DFT results

- Cl-covered Si(110), band of the Si-Cl stretch of Cl bonded to Si (one mode per cell) at the reacting site before the step H(g) + Cl* → HCl(g) (at a surface Si atom), 1.3 nm² cell: r²SCAN+rVV10 (remark: not checked against measurements; this method's intensities are noisy on Si and Ge, and weak ones by twofold or more) out-of-plane IR intensity per cell 6.8 km/mol
- β-Si3N4(0001) (NH2: 6.0 nm⁻², NH: 6.0 nm⁻²), band of the bend of NH bonded to two Si (2 modes per cell) at the reacting site before the step N-H* + SiH2I2 → N-SiH2I* + HI, 1.5 nm² surface cell: rev-vdW-DF2 (remark: not checked against measurements) out-of-plane IR intensity per cell 18 km/mol
- OH-terminated α-cristobalite SiO2(101) with 4.9 single Si-OH groups per nm², band of the C-H stretch of CH bonded to two C (5 modes per cell) at the reacting site after the step O-H* + SiPh(OMe)3 → O-SiPh(OMe)2* + MeOH, 1.6 nm² surface cell: GGA-PBEsol (remark: not checked against measurements; the product may have lower forms) out-of-plane IR intensity per cell 10 km/mol
- hydroxylated α-Al2O3(0001) with terminal and bridging OH densities of 5.1 and 5.1 nm⁻², band of the antisymmetric Al-O stretch of OH bonded to three Al (mixed with the skeletal bend at OH bonded to three Al; bend of OH bonded to Al; 7 modes per cell), 1.4 nm² surface cell: GGA-PBEsol (remark: not checked against measurements; rough, from few k-points) IR band intensity per simulation cell (sum over both field directions parallel to the surface) 2100 km/mol